At the DFT-r2SCAN level, Sm6WO12 (space group R-3) shows a m<sub>e</sub>* (∥ ab) of 14 mₑ and a m<sub>e</sub>* along c of 5.2 mₑ.

According to DFT-r2SCAN, monoclinic Hf2 Mg1 N6 Sc3 (space group C2/m) has a mean Mg Bader volume of 4.8 Å^3, a mean Sc Bader volume of 8.7 Å^3, a mean Hf Bader volume of 10.6 Å^3 and a mean N Bader volume of 13.9 Å^3.

At the DFT-r2SCAN level, monoclinic Cd<sub>3</sub>TeO<sub>6</sub> shows a principal component of the electric field gradient at the tellurium site of 1.31 ×10²¹ V/m² and an EFG asymmetry (Te) of 0.82.

According to DFT-r2SCAN, trigonal O6 Sc2 W1 (space group P321) has a valence-band separation E<sub>v1</sub> − E<sub>v2</sub> of 0.00 eV.

At the DFT-r2SCAN level, rhombohedral Ca3 O6 Rh1 Y1 (space group R-3c) shows a principal component of the electric field gradient at the rhodium site of 3.55 ×10²¹ V/m², an EFG asymmetry (Rh) of 0.00, a principal component of the electric field gradient at the oxygen site of 7.78 ×10²¹ V/m², an EFG asymmetry (O) of 0.26, an O quadrupolar coupling constant C<sub>Q</sub> (absolute value) of 4.82 MHz and a highest nuclear quadrupole resonance frequency of oxygen of 1.43 MHz.

At the r²SCAN+rVV10 level, Ca5GeSb2 (space group Pnma) shows an E<sub>f</sub> of -1.06 eV/atom.

At the r²SCAN+rVV10 level, RuSe2 (space group C2/m) shows a wavelength at the reflectance minimum of 390 nm and a reflectivity at the bottom of the spectral dip of 44 %.

According to r²SCAN+rVV10, monoclinic I4 K1 Nb1 O1 (space group C2) has a principal component of the electric field gradient at the potassium site of 0.70 ×10²¹ V/m², an EFG asymmetry (K) of 0.46, a K quadrupolar coupling constant C<sub>Q</sub> (absolute value) of 1.02 MHz, a highest nuclear quadrupole resonance frequency of potassium of 0.529 MHz, a principal component of the electric field gradient at the niobium site of -13.3 ×10²¹ V/m² and an EFG asymmetry (Nb) of 0.13.